Computed values

The reaction N-H* + Ru(EtCp)(dmpd) → N-Ru(dmpd)* + EtCpH (Ru(EtCp)(dmpd) = (2,4-dimethylpentadienyl)(ethylcyclopentadienyl)ruthenium) at a full inhibitor layer of acetic acid (bound by AcOH + NH2* → C2H3O2* + NH3; 4.3 per nm²), less one molecule per cell, on amorphous Si₃N₄, surface groups: 4.3 NH₂/nm² + 4.3 NH/nm² (lateral cell area 1.16 nm², under 10 Pa of gas) was studied in transition-state theory on ωB97M-V//r2SCAN+rVV10 (remark: not checked against measurements; a spectator ligand has slipped on or left its metal; its edge-sharing tetrahedra may be unusually reactive; one patch of a glass that a learned potential made; the slab has a lower form; with estimated vibrations), where its log10 of the site-normalised net rate (s⁻¹) at 150 °C, parallel reactions not considered equals -28.9, its log10 of the site-normalised net rate (s⁻¹) at 250 °C, parallel reactions not considered equals -23.9 and its log10 of the site-normalised net rate (s⁻¹) at 350 °C, parallel reactions not considered equals -20.5.
the gas-phase reaction SiBr2(CH3)2 → SiBr(CH2)(CH3) + HBr was studied in PBE0-D3(BJ), where its modulus of the imaginary harmonic frequency of the transition structure equals 429 cm⁻¹, its C-H separation at the saddle point for the dissociating bond equals 1.503 angstrom, its Si-Br separation at the saddle point for the dissociating bond equals 3.557 angstrom and its r(Br···H) of the newly forming bond in the transition structure equals 1.649 angstrom.
A Ga atom (bonded to 4 O; 2.93 Å from the defect) at an O vacancy holding two H (charge 0; as two H on metals; the missing O was bonded to 2 In and 1 Ga; nearest metals In at 2.0 Å, Ga at 2.0 Å, In at 2.9 Å, Ga at 3.6 Å and Ga at 3.9 Å) in amorphous InGaZnO₄ was studied in DFT (r2SCAN) (remark: not checked against measurements; a learned potential made the glass; includes a lasting rearrangement of the glass; with the core hole its sign may differ), where its Ga 1s XPS binding energy shift (initial-state approximation) referenced to the mean of all Ga sites in the defect-free film equals -0.29 eV and its defect-induced initial-state shift in the Ga 1s binding energy of the same atom equals 0.18 eV.
an Ru atom dissolved interstitially in amorphous Ta₂N (relaxed from the largest voids, site-averaged) was studied in DFT (r2SCAN) (remark: a learned potential made the glass), where its Ru Bader charge at the local minimum equals -1.00 e, its Bader volume of Ru at rest equals 18.5 Å^3, its Ru magnetic moment at the energy minimum equals 0.0 Bohr magnetons and its d_NN of Ru at its relaxed site equals 2.24 angstrom.
H2O adsorbed on α-quartz SiO2(10-10) with 7.6 vicinal silanols per nm² (coverage 0.76 per nm², intact) was studied in CCSD(T)-corrected RPA+rSE//r2SCAN+rVV10 (remark: this method missed its lab check), where its ΔE_ads (negative means binding) equals -0.56 eV.
gaseous CuO (name: copper monoxide) was studied in ωB97M-V//ωB97X-D3(BJ) (remark: not checked against measurements; unsure, as CCSD(T) disagrees; lacks the spin-orbit correction), where its VEA equals 1.27 eV.
a free pair of neutral iridium and mercury atoms (lowest-energy spin-unrestricted solution found) was studied in scalar-relativistic r2SCAN, where its ⟨S²⟩(R = 1 Å) equals 0.76, its ⟨S²⟩(R = 1.1 Å) equals 0.77, its ⟨S²⟩(R = 1.2 Å) equals 1.19, its ⟨S²⟩(R = 1.3 Å) equals 0.85, its ⟨S²⟩(R = 1.4 Å) equals 0.76 and its ⟨S²⟩(R = 1.5 Å) equals 0.77.
Within scalar-relativistic PBE0, a free pair of neutral neon and vanadium atoms (lowest-energy spin-unrestricted solution found) (remark: unlike r2SCAN's) is found to have a net number of unpaired spins at a separation of 1.3 Å of 3 and a net number of unpaired spins at a separation of 1.4 Å of 3.
adsorbed CO₂ on β-phase Mo₂N(001) with a mixed Mo–N termination was studied in detailed balance with unit sticking on optB88-vdW//rev-vdW-DF2 (remark: the same calculation in rev-vdW-DF2 missed its lab check on binding energies), where its lg(k_des/s⁻¹) at T = 200 °C equals -3.9, its lg(k_des/s⁻¹) at T = 300 °C equals -0.3 and its lg(k_des/s⁻¹) at T = 400 °C equals 2.2.
Within transition-state theory on rev-vdW-DF2//r2SCAN+rVV10, 1,2-ethanedithiol adsorbed on bare Cu(111) (0.88 nm² cell) (remark: this method missed its lab check on desorption) is found to have an Arrhenius activation energy of molecular desorption at 250 °C of 0.85 eV, a base-10 logarithm of the rate constant for desorption of the intact molecule in s⁻¹ at 150 °C of 7.0, a base-10 logarithm of the rate constant for desorption of the intact molecule in s⁻¹ at 250 °C of 9.0, a base-10 logarithm of the rate constant for desorption of the intact molecule in s⁻¹ at 350 °C of 10.3 and a base-10 logarithm of the rate constant for desorption of the intact molecule in s⁻¹ at 450 °C of 11.2.
The etch step H(g) → H (on its neighbour Si), with none of the surface's bonds parted (the first reaction of H• near the Si-Si back bond of (*Si)3SiCl) on Si(111), with one Cl on each top Si atom (1.15 nm² cell) was studied in r2SCAN+rVV10 (remark: this method missed its lab check on barriers; another bond may react more easily; semilocal DFT tends to lower or remove radicals' barriers; the saddle may be that of another motion), where its energy barrier from the adsorbed state equals 0.19 eV, its transition-state energy relative to the separated reactants equals 0.13 eV, its activation energy of the reverse reaction equals 0.55 eV and its E_a,overall (largest rise from any state to a later one) equals 0.19 eV.
Within DFT (r2SCAN), a Ga atom (bonded to 4 O; 3.43 Å from the defect) at an O vacancy holding two H (charge +2; as one H on metal and a hydroxyl; the missing O was bonded to 2 Ga and 1 Zn; nearest metals Ga at 1.8 Å, Zn at 1.9 Å, Ga at 2.0 Å, Ga at 3.2 Å and Ga at 3.4 Å) in In-Ga-Zn oxide (amorphous, 1:1:4 metal atomic ratio) (remark: such values missed their lab check; a learned potential made the glass) is found to have a nuclear quadrupole coupling constant C_Q of ⁷¹Ga of 34.1 MHz and an electric field gradient asymmetry parameter of 0.16.
Within LAK on r2SCAN geometries, a Ga atom (neighbours O at 1.86, 1.87, 1.88 and 1.89 Å; nearest metal Ga at 2.91 Å; 2.47 Å from the defect) at interstitial H (charge +1; as a hydroxyl; nearest metals Ga at 2.5 Å, In at 2.6 Å, In at 2.6 Å, In at 2.9 Å and In at 2.9 Å) in amorphous oxide of In and Ga in the atomic ratio 1:2 (remark: such values missed their lab check; a learned potential made the glass; includes a lasting rearrangement of the glass) is found to have a nuclear quadrupole coupling constant C_Q of ⁷¹Ga of -6.8 MHz and an electric field gradient asymmetry parameter of 0.57.
Within r2SCAN+rVV10, a C atom (bonded to H, 2 C and Mg; one of 2 alike) of intact adsorbed MgCp2 on amorphous Al₂O₃ with 7.2 OH groups/nm² (at a coverage of 0.90/nm²) (remark: one small patch, and a learned potential made the glass; the surface is metastable, as it has a lower form; partly dissociated, with a bond stretched by over 18%; a bond of the surface opens) is found to have a d(C–H) of 1.08 angstrom, a shortest C–C bond length of 1.41 angstrom, a max. C-C bond distance of 1.44 angstrom, a d(C–Mg) of 2.47 angstrom and a vertical distance above the highest heavy atom of the adsorbate-free surface of 0.3 angstrom.
substitutional F at the O site in a-InGaZnO with In:Ga:Zn = 2:2:1 (at an O site with original In–O bond lengths of 2.10, 2.11, 2.16 and 2.65 Å) was studied in HSE06 (relaxed in HSE06) (remark: a learned potential made the glass; not checked against measurements; one site in one model; includes a lasting rearrangement of the glass), where its (-1/+1) transition level below the conduction band equals -0.28 eV.
Within harmonic transition-state theory on RPBE//rev-vdW-DF2, N loss from TiHNCl* to give TiHCl* and N* on N/Ti-terminated TiN(100) is found to have a log10(k_f/s⁻¹) at 200 °C of -19.9, a log10(k_f/s⁻¹) at 300 °C of -14.2, a log10(k_f/s⁻¹) at 400 °C of -10.1 and a 300 °C reverse rate constant per site at unit coverages, log10(k/s⁻¹) of 11.4.
Within DFT-PBEsol, HfO₂:(Si,Ce) in the polar Pca2₁ phase, on 6.25% and 6.25% of cation sites respectively (zero external stress, random alloy modelled by one Hf₂₈Si₂Ce₂O₆₄ SQS) (remark: not checked against measurements) is found to have a Hill bulk modulus, B_H of 176 GPa and a modulus of rigidity (Hill average) of 84 GPa.
The etch step *AlCl2 + *Cl → AlCl3(g) (the Al is an adatom, and takes Cl from the terrace) on NiAl(110) surface carrying 4.3 Cl atoms per nm² on its terrace (cell area 0.92 nm²) was studied in r2SCAN+rVV10, where its zero-point vibrational energy correction to the activation barrier equals -0.01 eV and its ZPE correction to the reaction energy with products fully separated equals -0.02 eV.
A surface Hf atom (bonded to 5 O and N, and to S of the adsorbate; 1.2 Å below the adsorbate-free surface's top heavy atom) beside intact adsorbed EtSH on aminated (001) surface of monoclinic HfO₂ with 3.8 bridging NH₂ and 3.8 bridging OH groups per nm² (at a coverage of 0.95/nm²) was studied in r2SCAN+rVV10 (remark: the surface is metastable, as it has a lower form), where its Hf-O bond length (min) equals 2.00 angstrom, its maximum Hf–O bond length equals 2.23 angstrom, its d(Hf–N) equals 2.21 angstrom and its bond length between surface Hf and adsorbate S equals 2.98 angstrom.
Within RPBE//rev-vdW-DF2, Si-covered Ru(10-15) surface (atomic Si adlayer) (A = 1.35 nm²) is found to have an E_f per adsorbate at 14.8 nm⁻² (average, referenced to SiH₄(g) and H₂(g)) of -0.94 eV.
Within B2GP-PLYP-D3(BJ)//ωB97X-D3(BJ), the gas-phase ion-pair formation e⁻ + ZnMe(OEt) → ZnMe⁻ + OEt⁺ (rearranged) + e⁻ (remark: not checked against measurements) is found to have a thermochemical threshold E_th(0 K) of 9.26 eV.
Within DFT (r2SCAN), N on C's site next to a vacancy of C in 3C-SiC in F-43m (in its lowest form at each charge) (remark: not checked against measurements) is found to have a relaxation volume for q = -1, E_F at the VBM of -1.4 Å^3, a relaxation volume of the defect with charge -1, electron chemical potential at the CBM of -1.0 Å^3, a lowest (most negative or least positive) strain derivative of the formation energy among defect orientations, (001) biaxial tension, charge state -1, Fermi level at the valence band maximum of -37 meV/%, an upper bound over defect orientations of the formation energy change per unit tensile biaxial strain in the (001) plane, charge -1, Fermi level at VBM of 59 meV/%, a dE_f/dε for uniaxial stress ∥ [110] (ε > 0 in tension, q = -1, E_F = E_VBM, min. over orientations) of -106 meV/% and a formation energy change per unit tensile strain under [110] uniaxial stress, highest value over orientations, q = -1, E_F at the valence band maximum of 169 meV/%.
Within r2SCAN+rVV10, w-ZnO:Mg with Mg at 33.3% of cation sites ((0001) film, -2% biaxial strain, one Zn₃₂Mg₁₆O₄₈ SQS, single-domain) (remark: this method missed its lab check) is found to have an effective piezoelectric coefficient d33,f of a clamped film along the film normal of 4.74 pm/V.
the gas-phase ion-pair formation e⁻ + IrCp(CO)(OH2) → IrCp(CO)⁻ + H2O⁺ + e⁻ was studied in B2GP-PLYP-D3(BJ)//ωB97X-D3(BJ) (remark: not checked against measurements), where its thermochemical threshold E_th(0 K) equals 11.65 eV.
The reaction S(surface) + HF(g) + 1/2 H2(g) → F(surface) + H2S(g) on single-layer MoS₂ after substitution of 8.6 S/nm² by F (cell area 1.40 nm²) was studied in RPBE//r2SCAN+rVV10 (remark: not checked against measurements; a rebuilt layer, which a real surface needn't reach), where its ΔE_r averaged over coverage from 0 to this value equals 1.35 eV and its coverage-averaged reaction energy, 5.7 nm⁻² → this coverage equals 1.03 eV.
a free pair of neutral chromium and mercury atoms (minimum-energy electronic state among those found) was studied in scalar-relativistic r2SCAN, where its energy spacing of the two most stable electronic configurations identified at an interatomic distance of 0.4 Å equals 0.42 eV, its energy spacing of the two most stable electronic configurations identified at an interatomic distance of 0.45 Å equals 0.23 eV, its energy spacing of the two most stable electronic configurations identified at an interatomic distance of 0.5 Å equals 0.14 eV, its energy spacing of the two most stable electronic configurations identified at an interatomic distance of 0.9 Å equals 0.78 eV, its energy spacing of the two most stable electronic configurations identified at an interatomic distance of 1 Å equals 0.56 eV and its energy spacing of the two most stable electronic configurations identified at an interatomic distance of 1.1 Å equals 0.30 eV.
the gas-phase dissociation In(O)Me → InMe + O was studied in CCSD(T)//ωB97X-D3(BJ) (remark: not checked against measurements), where its D_0 equals 3.45 eV.
Within hybrid DFT (HSE06), Hᵢ in sinoite (disilicon dinitride oxide) (charge 0, spin 1/2, about Cs symmetry, nucleus: O with 2 Si at 1.62 Å, 2.34 Å from the atom with the most spin) (remark: this charge is never the stable one) is found to have a p-projected spin magnetization within the atom's PAW sphere of 0.023 electrons.
Within r2SCAN+rVV10, one Co adatom on Co(0001) with substitutional Zn at x = 0.25 in the first atomic layer (remark: not checked against measurements; the added element's arrangement is assumed) is found to have an E_a for hopping along the fast-diffusion direction of 0.621 eV.
TiBr₄ on Si₀.₅Ge₀.₅(100)-(2×1):H, one H on every dimer atom (associative (non-dissociative) adsorption at 0.82 nm⁻²) was studied in r2SCAN+rVV10 (remark: one random arrangement of the alloy), where its adsorption-induced deformation energy of the surface equals 0.01 eV, its adsorbate preparation energy equals 0.01 eV, its interaction energy of the deformed adsorbate and surface equals -0.44 eV, its non-local van der Waals contribution to the adsorption energy equals -0.33 eV, its change in zero-point energy upon adsorption equals 0.01 eV and its maximum harmonic frequency of the adsorbate equals 392 cm⁻¹.
lanthanum zinc germanide (La₂Zn₃Ge₆) in Cmcm, orthorhombic (relaxed using the r2SCAN functional, c the shortest axis and b the longest) was studied in LAK, where its specific Sharvin conductance, (111) plane equals 0.183 ×10¹⁵ S/m².
Within rev-vdW-DF2, N2O adsorbed on bare W(110) (coverage 0.88 per nm², intact) (remark: at best metastable, as a reacted form is lower in r2SCAN+rVV10) is found to have a closest bonding distance of adsorbate N to surface W of 2.05 angstrom.